Calculated properties

1. Pca2₁ Hf0.5Zr0.5O2 with 12.5% Gd on cation sites, compensated by vacancies on 3.12% of O sites, clamped to the polar phase's (001) plane at +2% biaxial strain, in its own lowest orientation, one quasi-random Hf14Zr14Gd4O62 cell: r2SCAN+rVV10 mean net Bader charge of Gd 2.21 e, mean net Bader charge of Hf 2.72 e, mean net Bader charge of Zr 2.68 e, mean net Bader charge of O -1.36 e
2. antipolar orthorhombic (Pbca) Hf0.75Zr0.25O2 with Gd on 12.5% of the cation sites and compensating vacancies on 3.12% of the O sites, stress-free, one quasi-random Hf21Zr7Gd4O62 cell: r2SCAN+rVV10 mean net Bader charge of Gd 2.21 e, mean net Bader charge of Hf 2.72 e, mean net Bader charge of Zr 2.68 e, mean net Bader charge of O -1.37 e